With PET-OMat-S+D3(BJ) (machine-learned potential), we obtain for AgSnSb (space group F-43m, #216) (+0.75% [001] uniaxial strain) (remark: without LO-TO splitting) a highest phonon wavenumber at q = 0 (without LO–TO splitting) of 116 cm^-1.